Calculated properties

1. Ge₇S₂Se₂Te₃ (R3̄m): PET-OMat-S (machine-learned potential) average volume per atom 23.8 Å^3/atom